Simulation summary

PET-OMat-S (machine-learned potential) predicts that Co2RuW (space group I-4m2, No. 119) has a lowest zone-centre optic mode frequency (negative when imaginary) of 149.9 1/cm.
PBEsol+DMFT predicts that MoS2Se2V (space group P3m1, No. 156) (at 4 GPa) has a largest long-lived d-shell local moment in the paramagnetic state of 0.498 μB, a maximum instantaneous local moment of a d shell of 1.838 μB and a mass enhancement m*/m of 1.440.
MACE-MPA-0 (machine-learned potential) predicts that BaO8P2Ti (space group P-3m1, No. 164) has a lowest zone-centre optic mode frequency (negative when imaginary) of -79.11 1/cm.
SG4 gives GaP (space group Fm-3m, No. 225) (on the lattice of InP) a DOS near E_F (about ±0.2 eV) of 0.657 states/eV per atom and a Fermi velocity averaged over the Fermi surface of 7.513 10⁵ m/s.
HSE06 gives AlGaGe2Ta8 (space group P422, No. 89) (+2.4% biaxial strain in the (001) plane) a DOS near E_F (about ±0.4 eV) of 0.445 states/eV per atom, an E_strain of 24.04 meV per atom and a ⟨σ_∥⟩ (tension positive) of 9.208 GPa.
r2SCAN gives AgHgInS3 (space group Cm, No. 8) a density of 5.722 g cm⁻³, a mean nearest-neighbour distance of 2.487 Å, a lattice parameter along the a axis of 13.72 Å, a b-axis lattice constant of 4.099 Å, a cell parameter along the c axis of 5.929 Å and an interaxial angle β in the conventional cell of 115.3 degrees.
r2SCAN predicts that BrF2Rb (space group P63/mmc, No. 194) (+1% biaxial strain in the (0001) plane) has a computed direct band gap of 3.447 eV.
WC predicts that AlB2GaInN5 (space group Cm, No. 8) has a computed E_g of 1.90 eV.
PBEsol+D3 predicts that ordered Al2Se1.5S1.5 (space group Cm, No. 8) (remark: doubtful) has a conduction-band effective mass of 0.40 mₑ.
MACE-MPA-0 (machine-learned potential) gives Cd6SeTe5 (space group Cm, No. 8) (+2.25% biaxial strain in the (010) plane, other dimensions held) (remark: without LO-TO splitting) a highest phonon wavenumber at q = 0 (without LO–TO splitting) of 150 1/cm.
HSE06 predicts that MgHfPd2 (space group Cmmm) has a computed E_g of 0.00 eV.
PET-MAD-S 1.6 (machine-learned potential) gives Mg2Be3S4Se (space group Imm2) a volume of 18.1 Å3/atom.
TM predicts that Ag2AuO6Pd3 (space group P2/m, No. 10) has a DOS near E_F (about ±0.4 eV) of 0.346 states/eV per atom and a PdAgO2–PdAuO2 mixing energy (Pmmm endmembers as reference) of -20.91 meV per atom.
PET-OMat-S (machine-learned potential) predicts that Sc3Ti3W2Zn4 (space group I4/mmm, No. 139) has a polycrystalline shear modulus in the Voigt-Reuss-Hill approximation of 35.27 GPa, a polycrystalline Young's modulus (Hill) of 94.26 GPa, a highest Γ-point phonon frequency of the simulation cell of 249.1 1/cm, a Voigt-Reuss-Hill Poisson ratio ν_VRH of 0.336, a speed of sound (longitudinal, polycrystalline) of 4.448 km s⁻¹ and a polycrystalline transverse sound velocity of 2.209 km s⁻¹.
PET-OMAD-S (machine-learned potential) predicts that ScSe2Tl (space group P63/mmc, No. 194) has a volume of 24.9 Å3/atom.
HSE06+D3 gives orthorhombic HgO (remark: without LO-TO splitting) a highest phonon wavenumber at q = 0 (without LO–TO splitting) of 620 1/cm.